crystal & symmetry & system & functional & volume [Å^3/atom] \\
\hline
C6N6O3 & P63/m & - & rVV10 & 12.8 \\
Ba$_{10}$CaLa & I4/mmm & biaxial ε$_{∥}$ = +2%, (100) plane & DFT-HSE06 & 64.1 \\